Computed values

* CoNi2Cu in R-3m: DFT-r2SCAN ε″ (interband, 0.5 eV) 67, ε″ (interband, 0.75 eV) 40, ε″ (interband, 1 eV) 30, ε″ (interband, 1.25 eV) 28, ε″ (interband, 1.5 eV) 26, ε″ (interband, 2 eV) 17
* SnCu₅Pt₆ in #71: DFT-r2SCAN ω_p 5.78 eV, root-mean-square Fermi velocity 7.00 ×10⁵ m/s, interconnect figure of merit ρλ 10.9 ×10⁻¹⁶ Ω m², minimum plasma frequency 5.23 eV, maximum plasma energy ħω_p 6.35 eV, best-axis ρλ 9.40 ×10⁻¹⁶ Ω m²
* ReY₂B₆ in #55: DFT-r2SCAN mean Bader atomic volume of yttrium 12.6 Å³, mean Bader atomic volume of rhenium 15.8 Å³, mean Bader atomic volume of boron 9.4 Å³
* Zn₂TlK₂F₇ in #139: DFT-r2SCAN CBM effective mass 0.64 m0